We ran HSE06 on r2SCAN geometries on a Zn atom (bonded to 4 O at 1.92 to 2.05 Å) (the lower in coupling of 2 such) in amorphous Ga-Zn oxide (Ga:Zn = 1:2) (defect-free, quenched sample 5) (remark: such values missed their lab check; a learned potential made the glass; the sign means little, as η is near 1) and found that its quadrupole coupling C_Q of ⁶⁷Zn is -23.3 MHz.
We ran optB88-vdW//rev-vdW-DF2 on CH3CH(CH3)OH* → CH3C(CH3)OH* + H* on Ru(0001) with 1.3 2,4-dimethylpentadienyl ligands per nm² preadsorbed (1.59 nm² cell, dmpd: 2,4-dimethylpentadienyl) (remark: the same calculation in rev-vdW-DF2 missed its lab check on clean surfaces' barriers; the clean surface's cell may differ in width) and found that its energy of the transition state less that on the clean surface, both relative to the gas is 0.12 eV.
When Co at the Si position in 3C-SiC (F-43m, no. 216) (3C polytype, charge -2, spin 3/2, about Td symmetry, nucleus: Co with 4 C at 2.02 Å, part of the defect and with the most spin) is calculated with PBEsol on HSE06 geometries (remark: transition-metal guests' couplings missed their lab check; the orbital term is left out, and may be large), the isotropic ⁵⁹Co hyperfine coupling a is -37.3 MHz and the axial ⁵⁹Co hyperfine coupling b (A∥ = a + 2b) is 0.00 MHz.
We ran rev-vdW-DF2 on AlH(CH3) on Al/Ir-terminated IrAl(110) with 7.8 preadsorbed Cl atoms/nm² (periodic surface cell of 1.02 square nanometres) (remark: this method missed its lab check on clean surfaces; the layer rearranges into a higher form than its reference, and a lower one may exist) and found that its formation energy (against Al(s) and CH4(g)) is -1.55 eV.
When the reaction TiCpCl3(g) + 7 SiH2I2(g) → TiSi2(s) + 7/2 SiI4(g) + 3/2 SiCl2(g) + 5/2 C2H2(g) + 7 H2(g) is calculated with rev-vdW-DF2 (remark: this method missed its lab check, putting depositions too far uphill), the electronic reaction energy is 7.76 eV, the reaction free energy with each gas at 1 bar (200 °C) is 3.71 eV, the reaction free energy with each gas at 1 bar (300 °C) is 2.98 eV and the reaction free energy with each gas at 1 bar (400 °C) is 2.23 eV.
We ran r2SCAN ΔSCF on substitutional Bi complexed with a H interstitial defect in diamond-cubic Ge (Fd-3m, no. 227) (at the measured lattice, charge 0, atom: Bi with 4 Ge at 2.69 to 3.02 Å, part of the defect) (remark: such values missed their lab check, which had only other elements; one k-point can split like atoms by about 0.3 eV; the frozen core may make Bi's shifts too large) and found that its core-level Bi 4f binding-energy shift (relative to Bi on Ge's site at charge +1) is -0.67 eV, its initial-state part of the Bi 4f shift (relative to Bi on Ge's site at charge +1) is -0.67 eV and its final-state (screening) part of the Bi 4f shift (relative to Bi on Ge's site at charge +1) is 0.00 eV.
We ran DFT-r2SCAN on an In atom (bonded to 5 O; 3.44 Å from the defect) at interstitial H (charge -1; as a hydroxyl; nearest metals In at 2.6 Å, In at 2.7 Å, In at 2.9 Å, In at 3.2 Å and In at 3.2 Å) in amorphous In2O3 (a-In2O3) (remark: not checked against measurements; a learned potential made the glass; metals trap two of the electrons, and in HSE06 such forms are almost never as stable as charge +1; includes a lasting rearrangement of the glass; without the cell's charged background, about 0.2 eV higher per unit of positive charge; with the core hole its sign may differ) and found that its initial-state In 1s binding-energy shift (relative to its element's mean in the defect-free film) is 0.06 eV and its initial-state In 1s binding-energy shift (relative to the same atom without the defect) is 0.30 eV.
We ran r2SCAN ΔSCF on r2SCAN+rVV10 geometries on an F atom (bonded to C; F-C 1.35 Å) of intact adsorbed hexafluorobutadiene on F-terminated m-HfO2(-111) (18.3 F nm⁻²) (at a coverage of 0.76/nm²) (remark: not checked against measurements; the surface is metastable, as it has a lower form) and found that its core-level F 1s binding-energy shift (relative to F bonded to C in gaseous C4F6, 1.35 Å from its heavy neighbour) is -0.64 eV, its initial-state part of the F 1s shift (relative to F bonded to C in gaseous C4F6, 1.35 Å from its heavy neighbour) is 0.26 eV and its final-state (screening) part of the F 1s shift (relative to F bonded to C in gaseous C4F6, 1.35 Å from its heavy neighbour) is -0.90 eV.
We ran DFT-r2SCAN on calcium and silicon co-doped AlN, hexagonal BN-like polymorph with planarity enforced, 16.7% and 16.7% of cation sites respectively (lattice-matched in plane to wurtzite (0001), biaxially strained by -2%, one SQS supercell (Al32Ca8Si8N48)) (remark: not checked against measurements) and found that its energy relative to the wurtzite film is 568.0 meV per formula unit.
When the gas-phase silylation MgCp2 + SiH4 → Mg(SiH3)Cp + CpH is calculated with ωB97M-V//ωB97X-D3(BJ), the Eckart tunneling factor at the highest transition state (100 °C) is 2.6, the Eckart tunneling factor at the highest transition state (200 °C) is 1.8, the Eckart tunneling factor at the highest transition state (300 °C) is 1.5 and the Eckart tunneling factor at the highest transition state (400 °C) is 1.3.
We ran HSE06 ΔSCF on r2SCAN+rVV10 geometries on a C atom (in a molecule with no bond to the surface; bonded to 3 H and O) of intact adsorbed Hf(MeCp)2Me(OMe) on β-Si3N4 (0001) with surface densities of 6.0 nm⁻² for NH2 and 6.0 nm⁻² for NH (at a coverage of 0.67/nm²) (remark: not checked against measurements) and found that its core-level C 1s binding-energy shift (relative to C bonded to 3 H and O in gaseous Hf(MeCp)2Me(OMe)) is -1.33 eV.
We ran optB88-vdW//rev-vdW-DF2 on the reaction Rh(acac)3* → Rh(acac)2* + acac* on Rh(211) precovered with 0.6 CH3 per nm² (1.78 nm² cell, acac: acetylacetonate) (remark: the same calculation in rev-vdW-DF2 missed its lab check on clean surfaces' barriers; DFT didn't follow the whole path) and found that its activation barrier from the adsorbed reactant is 0.93 eV.